DFT results

According to MGGAC, TiSn3SSe7 in Pm ((001) in-plane biaxial strain of -0.8%) has an onset of the high-absorption region (α ≥ 10/μm) of 1.345 eV, a reflectance at 589 nm of 27.88 %, a real part of the complex refractive index at 589 nm of 3.059, an extinction coefficient k at 589 nm of 0.699, a real part of the complex refractive index at 193 nm of 2.271 and an extinction coefficient k at 193 nm of 2.182.
According to r2SCAN, HfPd2Cu in P4/mmm has a cell volume per atom of 15.4 Å3/atom.
At the PBEsol level, La3Cd2Sn2 in Immm shows a cell volume per atom of 29.6 Å3/atom.
At the PBE+U level, Sr3Ir2CrO9 in Cmcm shows a cell volume per atom of 12.9 Å3/atom.